First-principles data

Calculations on cubic Mn1 Pt7 [Fm-3m, No. 225] with r2SCAN, with independent particles yield a film's extinction coefficient k at 193 nm of 1.38 and a film's refractive index n at 193 nm of 1.41.
Calculations on tetragonal In4 Sb1 Te3 [I4/mmm, No. 139] with r2SCAN, with independent particles yield a film's extinction coefficient k at 193 nm of 1.79 and a film's refractive index n at 193 nm of 1.23.
With r2SCAN with the gap of HSE06, with independent particles, we obtain for tetragonal As4 Cd1 Ge2 Mg1 [I-4, No. 82] a film's extinction coefficient k at 193 nm of 2.38, a film's refractive index n at 193 nm of 1.58 and a thickness for an optical density of 3 at 193 nm of 45 nm.
Calculations on tetragonal Al2 As1 Bi1 [I-42d, No. 122] with r2SCAN+rVV10 with the gap of HSE06, with independent particles yield a film's extinction coefficient k at 193 nm of 2.54 and a film's refractive index n at 193 nm of 1.14.
With r2SCAN with the gap of HSE06, with independent particles, we obtain for cation-ordered wurtzite Zn₃WN₄ a film's extinction coefficient k at 193 nm of 1.34 and a film's refractive index n at 193 nm of 2.71.
Calculations on CaTiAs2 [R-3m] with r2SCAN, with independent particles yield a film's extinction coefficient k at 193 nm of 1.67, a film's refractive index n at 193 nm of 1.57 and a thickness for an optical density of 3 at 193 nm of 65 nm.
Calculations on monoclinic C3 N6 Sm2 [C2/m, No. 12] with r2SCAN with the gap of HSE06, with independent particles yield a film's extinction coefficient k at 193 nm of 0.87 and a film's refractive index n at 193 nm of 2.43.
Calculations on Ni7Al [Fm-3m] with r2SCAN, with independent particles yield a film's extinction coefficient k at 193 nm of 2.00, a film's refractive index n at 193 nm of 1.33 and a thickness for an optical density of 3 at 193 nm of 55 nm.
With r2SCAN, with independent particles, we obtain for tetragonal Ga2 Ir2 Y1 [P4/nmm, No. 129] a film's extinction coefficient k at 193 nm of 1.84, a film's refractive index n at 193 nm of 1.67 and a thickness for an optical density of 3 at 193 nm of 59 nm.
Calculations on trigonal Hf2 N3 Sc1 [P-3m1, No. 164] with r2SCAN, with independent particles yield a film's extinction coefficient k at 193 nm of 1.35, a film's refractive index n at 193 nm of 2.44 and a thickness for an optical density of 3 at 193 nm of 77 nm.
Calculations on monoclinic In4 Se1 Te3 [P2/c, No. 13] with r2SCAN+rVV10, with independent particles yield a film's extinction coefficient k at 193 nm of 1.62 and a film's refractive index n at 193 nm of 1.04.
Calculations on HoCd3Pb [Cmmm] with r2SCAN, with independent particles yield a film's extinction coefficient k at 193 nm of 1.89 and a film's refractive index n at 193 nm of 0.71.
With r2SCAN, with independent particles, we obtain for tetragonal Co4 Sc5 Zr1 [P4/mmm, No. 123] a film's extinction coefficient k at 193 nm of 1.97, a film's refractive index n at 193 nm of 0.99 and a thickness for an optical density of 3 at 193 nm of 57 nm.
Calculations on YPd2Ga [Pnma] with r2SCAN, with independent particles yield a film's extinction coefficient k at 193 nm of 1.63 and a film's refractive index n at 193 nm of 1.37.
With r2SCAN, with independent particles, we obtain for Zr2Hg [I4/mmm] a film's extinction coefficient k at 193 nm of 1.88, a film's refractive index n at 193 nm of 1.27 and a thickness for an optical density of 3 at 193 nm of 59 nm.
Calculations on LaRhGa2 [Cmcm] with r2SCAN, with independent particles yield a film's extinction coefficient k at 193 nm of 1.86, a film's refractive index n at 193 nm of 1.31 and a thickness for an optical density of 3 at 193 nm of 59 nm.
With r2SCAN, with independent particles, we obtain for tetragonal Al8 Mn4 Zr1 [I4/mmm, No. 139] a film's extinction coefficient k at 193 nm of 2.68, a film's refractive index n at 193 nm of 1.56 and a thickness for an optical density of 3 at 193 nm of 40 nm.
Calculations on tetragonal Np1 Rh8 [I4/mmm, No. 139] with r2SCAN, with independent particles yield a film's extinction coefficient k at 193 nm of 2.28, a film's refractive index n at 193 nm of 0.97 and a thickness for an optical density of 3 at 193 nm of 49 nm.
Calculations on Sn5Se4 [P21/c] with r2SCAN+rVV10 with the gap of HSE06, with independent particles yield a film's extinction coefficient k at 193 nm of 2.19 and a film's refractive index n at 193 nm of 1.10.
Calculations on monoclinic As3 Ba2 U1 [C2/m, No. 12] with r2SCAN with the gap of HSE06, with independent particles yield a film's extinction coefficient k at 193 nm of 1.84 and a film's refractive index n at 193 nm of 2.07.
With r2SCAN+rVV10, with independent particles, we obtain for rhombohedral Sb4 Te3 [R-3m, No. 166] a film's extinction coefficient k at 193 nm of 1.43 and a film's refractive index n at 193 nm of 1.18.
Calculations on A15 Nb₃Sn with r2SCAN, with independent particles yield a film's extinction coefficient k at 193 nm of 2.39 and a film's refractive index n at 193 nm of 1.83.
With r2SCAN+rVV10, with independent particles, we obtain for tetragonal Au1 Ga1 Sn1 [P4/nmm, No. 129] a film's extinction coefficient k at 193 nm of 1.75 and a film's refractive index n at 193 nm of 0.93.
With r2SCAN, with independent particles, we obtain for tetragonal Co1 Fe6 Si1 [P4/mmm, No. 123] a film's extinction coefficient k at 193 nm of 1.64 and a film's refractive index n at 193 nm of 1.55.